Calculated properties

r²SCAN+rVV10 gives tetragonal BiSn2Se3Br (space group P4/mmm) a ΔHf of -0.38 eV atom⁻¹.